Calculated properties

- SiC (space group F$\bar{4}$3m, cubic), substitutional N on the C site at the Si-core 90° Shockley partial, Burgers vector 1/6⟨112⟩, line along ⟨110⟩, glide plane (111), core structure: glide set, with the double-period reconstruction, one defect per 12.3 Å of line: HSE06 on r²SCAN geometries (remark: the same calculation in r2SCAN missed its lab check in Si) defect–dislocation interaction energy at defect charge q = +1, with attraction counted as positive 0.37 eV
- GaAs (space group F-43m), C on Ga's site at the Ga core of the Lomer edge dislocation, Burgers vector 1/2⟨110⟩, line along ⟨110⟩, glide plane (001), core structure: 5/7 ring, one defect per 16.0 Å of line: r2SCAN (remark: this method missed its lab check in Si; the clean dislocation would itself be charged; includes the potential of a charged line, which depends on the cell; the crystal between the cell's cores is strongly sheared) defect–dislocation interaction energy at defect charge q = +1, with attraction counted as positive 2.16 eV
- Si (space group Fd$\bar{3}$m, cubic), vacancy-type Frank partial with interstitial N at its core,, Burgers vector 1/3⟨111⟩, line along ⟨110⟩, fault plane (111), core structure: 5/7 ring, with every atom fourfold, one defect per 15.4 Å of line: HSE06 on r²SCAN geometries (remark: the same calculation in r2SCAN missed its lab check) binding energy to the dislocation (positive = attractive) at a Fermi level 0.17 eV above the VBM 2.37 eV, binding energy to the dislocation (positive = attractive) at a Fermi level 0.92 eV above the VBM 2.56 eV
- Ta (space group Im$\bar{3}$m, cubic), Sc substituting for Ta at a ⟨100⟩ edge dislocation, b = ⟨100⟩, line direction ⟨011⟩, slip plane (011), defect spacing of 9.3 Å along the line: PBEsol (remark: the same calculation in r2SCAN missed its lab check) E$_b$ to the dislocation, positive if attractive 1.43 eV
- InP (space group F$\bar{4}$3m, cubic), Mn_In at the P-core Lomer edge dislocation, Burgers vector 1/2⟨110⟩, line along ⟨110⟩, glide plane (001), core structure: 5/7 ring, one defect per 16.7 Å of line: r2SCAN (remark: this method missed its lab check in Si; the crystal between the cell's cores is strongly sheared) defect–dislocation interaction energy at defect charge q = 0, with attraction counted as positive 0.53 eV